Calculated properties

Q: What does r2SCAN give for a Te substitutional neighboring a Zn substitutional in diamond cubic Si (charge 0) (remark: such values missed their lab check; one k-point can split like atoms by about 0.3 eV; the frozen core may make Si's shifts 10 to 20% too large)?
A: The mean initial-state Si 2p binding energy shift of 3 atoms at 2.9 Å from the defect centre, relative to the pristine crystal is -0.70 eV, the mean initial-state Si 2p binding energy shift of 3 atoms at 3.3 Å from the defect centre, relative to the pristine crystal is 0.70 eV, the mean initial-state Si 2p binding energy shift of 5 atoms at 4.0 Å from the defect centre, relative to the pristine crystal is -0.12 eV and the mean initial-state Si 2p binding energy shift of 3 atoms at 4.7 Å from the defect centre, relative to the pristine crystal is -0.19 eV.

Q: What does r2SCAN give for an Al substitutional on Si neighboring an O substitutional on C in 4H-SiC (4H polytype, charge -1, on the Si site with 4 C at 1.88 to 1.89 Å and the C site with 4 Si at 1.88 to 1.90 Å) (remark: such values missed their lab check; the frozen core may make Si's shifts 10 to 20% too large)?
A: The initial-state Si 2p BE shift vs. pristine bulk (one atom, 3.6 Å from defect center) is -0.23 eV and the initial-state Si 2p BE shift vs. pristine bulk (one atom, 3.7 Å from defect center) is -0.56 eV.